First-principles data

With r2SCAN, we obtain for an O atom (of a hydroxyl; neighbours Zn at 1.96 Å (which has 4 O), Zn at 1.99 Å (4 O), Zn at 2.16 Å (5 O); H at 0.990 Å; 0.99 Å from the defect) at an O vacancy holding two H (charge +2; as one H on metal and a hydroxyl; the missing O was bonded to 2 Ga and 1 Zn; nearest metals Ga at 1.8 Å, Zn at 1.9 Å, Ga at 2.4 Å, In at 2.8 Å and Zn at 3.6 Å) in a-InGaZnO₄ obtained at a quenching rate of 270 K ps⁻¹ (remark: not checked against measurements; a learned potential made the glass; includes a lasting rearrangement of the glass; without the cell's charged background, about 0.2 eV higher per unit of positive charge; with the core hole its sign may differ) an initial-state O 1s binding-energy shift (relative to its element's mean in the defect-free film) of 1.41 eV and an initial-state O 1s binding-energy shift (relative to the same atom without the defect) of 1.76 eV.